r2SCAN meta-GGA gives a nanosheet of phosphorus an ionization potential of 5.21 eV. WC predicts that a nanosheet of WSSe (+2.4% in-plane biaxial strain) (remark: doubtful) has an ionization potential of 5.74 eV. DFT (PBE) gives a sheet of CdCl2 (-0.8% biaxial strain in its plane) an ionization potential of 8.12 eV. DFT-LDA gives a nanosheet of MgMnBr4 an ionization potential of 5.86 eV. HSEsol gives a nanosheet of PbBrI (remark: doubtful) an ionization potential of 7.17 eV. DFT (PBE) gives a sheet of WS2 (+1% uniaxial strain in its plane, at right angles to a shortest lattice vector) an ionization potential of 5.70 eV. DFT (PBE) gives a sheet of CoBrCl an ionization potential of 5.98 eV. DFT (PBE) gives a nanosheet of InAl2GaSe6 (remark: doubtful) an ionization potential of 5.77 eV. DFT (PBE) predicts that a nanosheet of Bi2Sb4Se6Te3 (+2.4% in-plane biaxial strain) has an ionization potential of 5.69 eV. r2SCAN meta-GGA predicts that a nanosheet of GeSc2Se2Te2 (remark: doubtful) has an ionization potential of 5.41 eV. HSE06@PBE gives a nanosheet of indium monotelluride an ionization potential of 5.79 eV. DFT (PBEsol) predicts that a nanosheet of molybdenum disulphide has an ionization potential of 5.94 eV.